Calculated properties

Calculations on In(Sb) (q = 0) in triclinic GaIn3As3Sb [No. 1] (32-site supercell) with HISS yield a calculated occupied-unoccupied gap of 0.149 eV. Calculations on Bi(Sb) (site 4 of 7) in monoclinic Al3In5PSb7 [No. 6] (1 out of 14) with mBEEF yield a calculated occupied-unoccupied gap of 0.137 eV. Calculations on Se substituting for Ru in FeSi-type RuSi [P213] (1 in 16) with r2SCAN+rVV10 yield a calculated occupied-unoccupied gap of 0.000 eV. With r2SCAN+D3(BJ), we obtain for V(Sc) (q = 0) (13-fold site) in orthorhombic ZnSc3N [No. 74] (30-site supercell) a calculated occupied-unoccupied gap of 0.000 eV. Calculations on P(Se) (next to 3 Pt) in trigonal PtSn3S6Se2 [No. 156] (1 out of 6) with ωB97X (remark: doubtful: the run may have ended in a false, metastable or unconverged electronic or spin state) yield a calculated occupied-unoccupied gap of 0.000 eV, a total spin magnetic moment of the cell of 0.500 μB and a largest local magnetic moment (spin contribution) of 0.146 μB. With DFT (PBEsol), we obtain for P(N) (next to 2 In and 4 Sc) in orthorhombic In3Sc2YN6 [No. 47] (1 out of 12) a calculated occupied-unoccupied gap of 0.000 eV. Calculations on Cd(As) (6-fold site) in alpha-As2Te3 [No. 12] (1 out of 12) with rVV10 (remark: doubtful: it relaxed to a cell whose proportions differ from the given one's by over 8%) yield a calculated occupied-unoccupied gap of 0.000 eV. Calculations on a neutral Al vacancy in In2GaAl2N5 [I-4m2] (50-atom cell) with DFT (PBEsol) yield a calculated occupied-unoccupied gap of 0.123 eV. With r2SCAN+rVV10, we obtain for Pb(Bi) (site 2 of 2) in trigonal SiBi4Te7 [No. 164] (dopant: Pb, 25%) a calculated occupied-unoccupied gap of 0.000 eV and a calculated widest band gap in the vicinity of the Fermi level of 0.229 eV. With GW (G0W0@HSE06), we obtain for a neutral Sr interstitial in Sr2SnO4 [Pbam] (28-atom cell) a calculated occupied-unoccupied gap of 1.639 eV. With r2SCAN+D3(BJ)-ATM, we obtain for a vanadium dopant on a Ta site (13-fold site) in a sheet of Ta2S (dopant: V, 6.25%) a calculated occupied-unoccupied gap of 0.000 eV. Calculations on Cd(V) in orthorhombic V2MgO5 [No. 63] (dopant: Cd, 25%) with HSE06 hybrid DFT yield a calculated occupied-unoccupied gap of 0.224 eV, a total spin magnetic moment of the cell of 1 μB and a largest local magnetic moment (spin contribution) of 0.980 μB. Calculations on monoclinic Ni4B4ClF19 [No. 5] with mBEEF (remark: not the ground state) yield a calculated occupied-unoccupied gap of 2.186 eV. Calculations on hexagonal BiAuSr [No. 186] with DFT (PBEsol) yield a calculated occupied-unoccupied gap of 0.000 eV. Calculations on Re substituting for Zn in chalcopyrite ZnSnP2 [I-42d] (1 in 8) with r2SCAN meta-GGA (remark: doubtful: the moment doesn't fit the electron count, so bands are partly filled on this k-mesh) yield a calculated occupied-unoccupied gap of 0.000 eV. With HSE06 hybrid DFT, we obtain for Re(Cu) in MoCuO4-III [No. 2] (1 out of 4) (remark: not the ground state; doubtful) a calculated occupied-unoccupied gap of 0.000 eV, a total spin magnetic moment of the cell of 2 μB and a largest local magnetic moment (spin contribution) of 2.393 μB.